Calculated properties

compound; symmetry; case; method; onset of strong absorption (10 per μm) [eV]; reflectance at 589 nm [%]; refractive index at 589 nm; extinction coefficient at 589 nm; refractive index at 193 nm; extinction coefficient at 193 nm
Al₄CaBaO₈; Pm; (100)-plane biaxial strain: -2.25%; HSE12; 7.635; 7.140; 1.729; 0.000; 1.924; 0.000